We ran PBEsol ΔSCF on r2SCAN+rVV10 geometries on a surface Al atom (bonded to 3 N and F; 1.8 Å below the adsorbate-free surface's top heavy atom) beside intact adsorbed pyridine on AlN(0001), with three F for every four top Al atoms (coverage 1.00 per nm²) (remark: its lab check passed, but had no case like this; the slab has an unscreened polarization field; the slab's own field lowers the top's lines by roughly 0.55 eV against the substrate's; its calibration, in a metal, may not carry over; a bond of the surface opens) and found that its Al 2p3/2 BE (vs. E_vac of the adsorbate-free surface, one-point calibration to experiment) is 80.60 eV.

When a surface Al atom (bonded to 3 O, and to S of the adsorbate; level with the adsorbate-free surface's top heavy atom) beside reacted EtSH (split into C2H5S (on Al) and H (on O)) on Al2O3 (amorphous, bare surface) (coverage 0.90 × 10¹⁴ cm⁻²) is calculated with PBEsol ΔSCF on r2SCAN+rVV10 geometries (remark: its lab check passed, but had no case like this; one small patch, and a learned potential made the glass; its calibration, in a metal, may not carry over; other products may be lower), the Al 2p3/2 BE (vs. E_vac of the adsorbate-free surface, one-point calibration to experiment) is 79.17 eV.